amorphous 1:3:6 indium-gallium-zinc oxide, O atom (bonded to 1 Ga and 2 Zn; 3.26 Å from the defect) at interstitial H (charge -1; as a hydroxyl; nearest metals Ga at 2.3 Å, Zn at 2.4 Å, Zn at 2.5 Å, Zn at 2.6 Å and Zn at 2.6 Å) by r2SCAN meta-GGA (remark: such values missed their lab check; a learned potential made the glass; metals trap two of the electrons, and in HSE06 such forms are almost never as stable as charge +1; includes a lasting rearrangement of the glass; the sign means little, as η is near 1) -> quadrupole coupling C_Q of ¹⁷O -4.05 MHz, field-gradient asymmetry η 0.98
amorphous InGaZnO4, O atom (bonded to 2 In and 2 Ga; 3.74 Å from the defect) at interstitial H (charge +1; as a hydroxyl; nearest metals Zn at 2.2 Å, Zn at 2.4 Å, Zn at 2.7 Å, In at 2.7 Å and In at 2.9 Å) by HSE06 on r2SCAN geometries (remark: such values missed their lab check; a learned potential made the glass) -> quadrupole coupling C_Q of ¹⁷O -2.24 MHz
Ga₂O₃ with an amorphous structure, O atom (bonded to 3 Ga; 2.88 Å from the defect) at an O vacancy holding one H (charge +1; as H on metal; the missing O was bonded to 3 Ga; nearest metals Ga at 1.7 Å, Ga at 1.9 Å, Ga at 2.1 Å, Ga at 3.3 Å and Ga at 3.4 Å) by HSE06 on r2SCAN geometries (remark: such values missed their lab check; a learned potential made the glass) -> quadrupole coupling C_Q of ¹⁷O 4.93 MHz
a-GaZnO (Ga:Zn = 5:1), O atom (bonded to 3 Ga; 2.08 Å from the defect) at interstitial H (charge -1; as a hydroxyl; nearest metals Ga at 2.6 Å, Zn at 2.7 Å, Ga at 3.1 Å, Ga at 3.2 Å and Ga at 3.3 Å) by r2SCAN meta-GGA (remark: such values missed their lab check; a learned potential made the glass; metals trap two of the electrons, and in HSE06 such forms are almost never as stable as charge +1; includes a lasting rearrangement of the glass) -> quadrupole coupling C_Q of ¹⁷O 2.87 MHz, field-gradient asymmetry η 0.39
amorphous 2:2:1 indium-gallium-zinc oxide, O atom (bonded to 4 In at 2.07 to 2.47 Å), melt-quench model no. 1, without defects by HSE06 on r2SCAN geometries (remark: such values missed their lab check; a learned potential made the glass; the sign means little, as η is near 1) -> quadrupole coupling C_Q of ¹⁷O 3.62 MHz
amorphous 1:2:1 indium-gallium-zinc oxide, O atom (bonded to 3 In and 1 Ga; to 2 In and 1 Ga without the defect; 3.41 Å from the defect) at interstitial H (charge +1; as a hydroxyl; nearest metals In at 2.7 Å, Ga at 2.9 Å, In at 2.9 Å, Ga at 3.2 Å and Ga at 3.3 Å) by LAK on r2SCAN geometries (remark: such values missed their lab check; a learned potential made the glass; includes a lasting rearrangement of the glass) -> quadrupole coupling C_Q of ¹⁷O -2.28 MHz
a-InZnO (In:Zn = 1:3), O atom (bonded to 4 Zn; 3.29 Å from the defect) at interstitial H (charge +1; as a hydroxyl; nearest metals Zn at 2.3 Å, Zn at 2.4 Å, Zn at 2.4 Å, Zn at 2.6 Å and Zn at 2.6 Å) by HSE06 on r2SCAN geometries (remark: such values missed their lab check; a learned potential made the glass) -> quadrupole coupling C_Q of ¹⁷O -1.38 MHz
amorphous In-Ga-Zn oxide (In:Ga:Zn = 4:2:3), O atom (bonded to 1 In and 3 Zn; 3.72 Å from the defect) at interstitial H (charge -1; as H on metal; nearest metals In at 1.8 Å, Zn at 2.3 Å, In at 2.8 Å, Zn at 3.0 Å and Zn at 3.1 Å) by LAK on r2SCAN geometries (remark: such values missed their lab check; a learned potential made the glass; usually not the lowest form at this charge) -> quadrupole coupling C_Q of ¹⁷O -3.40 MHz
a-InGaO (In:Ga = 2:1), O atom (bonded to 3 Ga; 3.56 Å from the defect) at an O vacancy (charge 0; the missing O was bonded to 3 In and 1 Ga; nearest metals In at 1.7 Å, In at 2.0 Å, Ga at 2.2 Å, In at 2.7 Å and Ga at 3.3 Å) by LAK on r2SCAN geometries (remark: such values missed their lab check; a learned potential made the glass; includes a lasting rearrangement of the glass) -> quadrupole coupling C_Q of ¹⁷O 5.34 MHz
a-GaZnO (Ga:Zn = 1:1), O atom (bonded to 1 Ga and 2 Zn; 3.28 Å from the defect) at an O vacancy (charge +2; the missing O was bonded to 1 Ga and 3 Zn; nearest metals Ga at 2.5 Å, Zn at 2.6 Å, Zn at 2.7 Å, Zn at 2.8 Å and Ga at 3.6 Å) by LAK on r2SCAN geometries (remark: such values missed their lab check; a learned potential made the glass; includes a lasting rearrangement of the glass) -> quadrupole coupling C_Q of ¹⁷O 5.10 MHz
a-InGaO (In:Ga = 1:1), O atom (bonded to 2 In and 1 Ga; 3.20 Å from the defect) (the lower in coupling of 2 such) at an O vacancy (charge 0; the missing O was bonded to 2 In and 1 Ga; nearest metals In at 1.6 Å, In at 1.8 Å, Ga at 2.2 Å, Ga at 3.6 Å and Ga at 3.7 Å) by r2SCAN meta-GGA (remark: such values missed their lab check; a learned potential made the glass) -> quadrupole coupling C_Q of ¹⁷O 4.85 MHz, field-gradient asymmetry η 0.43
a-GaZnO (Ga:Zn = 2:1), O atom (bonded to 2 Ga and 1 Zn at 1.84 to 1.97 Å), melt-quench model no. 2, without defects by r2SCAN meta-GGA (remark: such values missed their lab check; a learned potential made the glass) -> quadrupole coupling C_Q of ¹⁷O 5.28 MHz, field-gradient asymmetry η 0.88
amorphous 3:1:1 indium-gallium-zinc oxide, O atom (bonded to 2 In and 1 Ga; 3.83 Å from the defect) at interstitial H (charge -1; as a hydroxyl; nearest metals Ga at 2.5 Å, In at 2.7 Å, In at 3.0 Å, In at 3.0 Å and In at 3.3 Å) by HSE06 on r2SCAN geometries (remark: such values missed their lab check; a learned potential made the glass; it may ionize in a larger cell; metals trap two of the electrons, and in HSE06 such forms are almost never as stable as charge +1; includes a lasting rearrangement of the glass) -> quadrupole coupling C_Q of ¹⁷O 3.62 MHz
a-GaZnO (Ga:Zn = 1:2), O atom (bonded to 2 Ga and 2 Zn; to 2 Ga and 1 Zn without the defect; 3.44 Å from the defect) at interstitial H (charge -1; as a hydroxyl; nearest metals Zn at 2.3 Å, Zn at 2.4 Å, Ga at 2.6 Å, Ga at 2.6 Å and Ga at 2.9 Å) by HSE06 on r2SCAN geometries (remark: such values missed their lab check; a learned potential made the glass; metals trap two of the electrons, and in HSE06 such forms are almost never as stable as charge +1) -> quadrupole coupling C_Q of ¹⁷O 3.64 MHz
amorphous 1:1:2 indium-gallium-zinc oxide, O atom (bonded to 1 Ga and 2 Zn at 1.87 to 1.90 Å), melt-quench model no. 6, without defects by r2SCAN meta-GGA (remark: such values missed their lab check; a learned potential made the glass) -> quadrupole coupling C_Q of ¹⁷O 4.70 MHz, field-gradient asymmetry η 0.38
amorphous 10:1:1 indium-gallium-zinc oxide, O atom (bonded to 2 In and 1 Ga; 2.66 Å from the defect) at an O vacancy holding two H (charge 0; as two H on metals; the missing O was bonded to 2 In, 1 Ga and 1 Zn; nearest metals Ga at 2.2 Å, Zn at 2.2 Å, In at 2.2 Å, In at 2.3 Å and In at 3.6 Å) by r2SCAN meta-GGA (remark: such values missed their lab check; a learned potential made the glass) -> quadrupole coupling C_Q of ¹⁷O 5.38 MHz, field-gradient asymmetry η 0.30
amorphous 2:1:1 indium-gallium-zinc oxide, O atom (bonded to 3 In and 1 Zn; 2.94 Å from the defect) at interstitial H (charge +1; as a hydroxyl; nearest metals In at 2.6 Å, Ga at 2.6 Å, In at 2.7 Å, Ga at 2.8 Å and In at 2.8 Å) by LAK on r2SCAN geometries (remark: such values missed their lab check; a learned potential made the glass; the sign means little, as η is near 1) -> quadrupole coupling C_Q of ¹⁷O 1.42 MHz
amorphous In-Ga oxide (In:Ga = 1:5), O atom (bonded to 1 In and 2 Ga; 2.65 Å from the defect) at an O vacancy holding one H (charge -1; as H on metal; the missing O was bonded to 1 In and 3 Ga; nearest metals Ga at 1.5 Å, Ga at 2.1 Å, Ga at 2.1 Å, In at 2.3 Å and In at 3.5 Å) by HSE06 on r2SCAN geometries (remark: such values missed their lab check; a learned potential made the glass; metals trap two of the electrons, and in HSE06 such forms are almost never as stable as charge +1) -> quadrupole coupling C_Q of ¹⁷O 5.87 MHz
a-InZnO (In:Zn = 1:1), O atom (bonded to 3 In and 1 Zn; 2.04 Å from the defect) at interstitial H (charge -1; as a hydroxyl; nearest metals In at 2.6 Å, In at 2.6 Å, Zn at 2.7 Å, In at 2.7 Å and Zn at 2.7 Å) by LAK on r2SCAN geometries (remark: such values missed their lab check; a learned potential made the glass; the structure isn't a minimum in HSE06; it may ionize in a larger cell; metals trap two of the electrons, and in HSE06 such forms are almost never as stable as charge +1; includes a lasting rearrangement of the glass) -> quadrupole coupling C_Q of ¹⁷O 4.14 MHz
amorphous 2:1:2 indium-gallium-zinc oxide, O atom (bonded to 1 In and 2 Ga at 1.83 to 2.37 Å), melt-quench model no. 3, without defects by LAK on r2SCAN geometries (remark: such values missed their lab check; a learned potential made the glass) -> quadrupole coupling C_Q of ¹⁷O 5.20 MHz
a-InGaO (In:Ga = 3:1), O atom (bonded to 3 Ga; 3.10 Å from the defect) at an O vacancy (charge +2; the missing O was bonded to 1 In and 2 Ga; nearest metals Ga at 2.1 Å, In at 2.3 Å, Ga at 2.8 Å, In at 3.4 Å and Ga at 3.4 Å) by LAK on r2SCAN geometries (remark: such values missed their lab check; a learned potential made the glass; includes a lasting rearrangement of the glass) -> quadrupole coupling C_Q of ¹⁷O 2.84 MHz
amorphous In-Ga-Zn oxide (In:Ga:Zn = 5:1:3), O atom (bonded to 2 In and 2 Zn; 3.30 Å from the defect) at an O vacancy holding one H (charge +1; as H on metal; the missing O was bonded to 2 In, 1 Ga and 1 Zn; nearest metals Ga at 2.0 Å, In at 2.3 Å, In at 2.5 Å, Zn at 2.5 Å and In at 3.4 Å) by LAK on r2SCAN geometries (remark: such values missed their lab check; a learned potential made the glass) -> quadrupole coupling C_Q of ¹⁷O 3.48 MHz
amorphous In-Ga-Zn oxide (In:Ga:Zn = 4:1:1), O atom (bonded to 4 In at 2.07 to 2.38 Å), defect-free, quenched sample 4 by LAK on r2SCAN geometries (remark: such values missed their lab check; a learned potential made the glass) -> quadrupole coupling C_Q of ¹⁷O -2.71 MHz
amorphous In-Zn oxide (In:Zn = 5:1), O atom (of a hydroxyl; neighbours In at 2.13 Å (which has 6 O), In at 2.42 Å (5 O), In at 2.50 Å (6 O), In at 2.62 Å (5 O); H at 1.014 Å; 1.01 Å from the defect) at interstitial H (charge -1; as a hydroxyl; nearest metals In at 2.5 Å, In at 2.6 Å, In at 2.6 Å, In at 2.7 Å and In at 3.0 Å) by r2SCAN meta-GGA (remark: such values missed their lab check; a learned potential made the glass; it may ionize in a larger cell; metals trap two of the electrons, and in HSE06 such forms are almost never as stable as charge +1; includes a lasting rearrangement of the glass) -> quadrupole coupling C_Q of ¹⁷O -3.96 MHz, field-gradient asymmetry η 0.15